## OH-terminated α-cristobalite SiO₂(101) with 4.9 OH nm⁻² as single silanols, reaction O-AlMeCl* + NH2 → O-AlCl(CH2)* + NH3 (hydrogen abstraction by a radical; following O-H* + AlMe2Cl → O-AlMeCl* + CH4; the grafted Al is bonded to one O and one OH of the surface), calculated in a cell of 1.63 square nanometers
r2SCAN+rVV10 results
vacuum-referenced highest occupied level of the reacted slab once any volatile product has desorbed: -6.11 eV
vacuum-aligned lowest empty level of the slab after reaction and purge of any gaseous product: -2.96 eV
net change over the step in the simulation cell's out-of-plane dipole (positive outwards, initial surface to final surface, any gas-phase product removed): 0.02 e Å

## H-terminated Ge(111) (one H per surface Ge atom), etch step (*Ge)3Ge(NH2) + H2O(g) → (*Ge)2Ge(NH2)(OH) + *GeH (H2O breaking the Ge-Ge back bond), computational cell spanning 1.25 nm² in the surface plane
r2SCAN+rVV10 results
remark: its k-points omit Γ, so the gap may be too wide
vacuum-referenced highest occupied eigenvalue of the slab prior to the step: -4.58 eV
position of the slab's lowest empty level prior to reaction, with the vacuum level set to zero: -3.10 eV

## otherwise hydrogen-covered AlN(0001) surface, reaction B(C2H5)3(g) + NH2* → NH(B(C2H5)2)* + C2H6(g) (exchange with a surface group; the two bonds swap partners) at a surface Al atom, H on three top atoms in four, a neighbouring Al bears H, 1.00 nm² cell
r2SCAN+rVV10 results
remark: its k-points omit Γ, so the gap may be too wide; the surface rearranged as it relaxed
position of the slab's highest filled level on the vacuum scale prior to the reaction step: -7.56 eV
slab ε_LUMO referenced to the vacuum level (before reaction): -3.35 eV
vacuum-referenced highest occupied level of the reacted slab once any volatile product has desorbed: -7.04 eV